First-principles data

We ran SCAN on Al1 Cu1 Ni1 Ti1 (space group F$\bar{4}$3m, #216) and found that its average DOS within approximately ±0.2 eV of the Fermi level is 0.479 states/eV per atom and its average Fermi velocity is 3.453 10⁵ m/s.

When Ag2 Pb1 Te4 Zn1 (space group I$\bar{4}$2m, #121) (at 3 GPa) is calculated with WC, the average DOS within approximately ±0.2 eV of the Fermi level is 0.311 states/eV per atom.